Computed values

| Crystal | Symmetry | Case | Method | Remark | Result |
|---|---|---|---|---|---|
| Sc5SiSe4 | I4/m | - | DFT-PBEsol | - | bulk modulus 87 GPa |
| G-phase MnAl12 | - | Bi replacing Mn, 1 in 4 | hybrid DFT (HSE06) | - | mean density of states in a window of roughly ±0.4 eV centred on E_F 0.312 states/eV per atom |
| Pd2B | Pnnm | (001) slab, 4.7 Å film | DFT (r2SCAN) | - | surface formation energy 2.03 J m⁻² |
| La3Ag4Sn2Ge2 | C2/m | (110) surface, 6.5 Å film | hybrid DFT (HSE06) | doubtful: it includes the strain energy of another functional's geometry | surface formation energy 1.06 J m⁻² |
| MoO2 | - | (111) thin film, about 8 Å thick, with S for the outermost O | DFT-PBEsol | - | net magnetization 0.20 μ_B/atom |
| LaPdSi | I41md | (100) slab, 8.5 Å film | DFT (r2SCAN) | - | mean density of states in a window of roughly ±0.2 eV centred on E_F 0.555 states/eV per atom |
| Fe5GaAl2 | I4/mmm | neutral antisite Al on the Ga sublattice, 32-atom cell | HSEsol | doubtful: the cells may be in different spin or electronic states, so their differences needn't come from the stated change | mean density of states in a window of roughly ±0.4 eV centred on E_F 0.329 states/eV per atom; spin polarisation in the vicinity of the Fermi level -30.94 %; net μ_spin per cell 51.07 Bohr magnetons; highest spin moment of any atom 2.988 Bohr magnetons |
| LaPtGa2Al | Imm2 | (100) slab, 17.0 Å film | r²SCAN+SOC | doubtful: it includes the strain energy of another functional's geometry | surface formation energy 1.35 J m⁻² |